bare RuAl(110), surface Al atom (bonded to 6 Ru and 4 Al, and to C of the adsorbate; level with the adsorbate-free surface's top heavy atom) beside reacted GaMe3 (split into CH3Ga (on Ru), CH3 (on Ru) and CH3 (on Al and Ru)), coverage 1.00 per nm² | r²SCAN+rVV10 (remark: other products may be lower) | shortest Al–Ru bond length 2.56 angstrom | longest Al–Ru bond 2.64 angstrom | smallest bonded Al–Al distance 2.90 angstrom | largest bond length d(Al–Al) 3.02 angstrom | surface–adsorbate Al–C bond length 2.25 angstrom